When an O atom (bonded to 2 In and 1 Ga; 3.83 Å from the defect) at an O vacancy (charge 0; the missing O was bonded to 2 In and 2 Zn; nearest metals In at 1.4 Å, Zn at 2.0 Å, Zn at 2.0 Å, Zn at 3.3 Å and Ga at 3.3 Å) in amorphous InGaZnO4 (cooled at 270 K/ps) is calculated with DFT-r2SCAN (remark: not checked against measurements; a learned potential made the glass; the structure isn't a minimum in HSE06; includes a lasting rearrangement of the glass; with the core hole its sign may differ), the initial-state O 1s core-level binding energy shift relative to the O average in the defect-free film is 0.38 eV and the initial-state ΔBE(O 1s) vs. the same atom without the defect is -0.07 eV.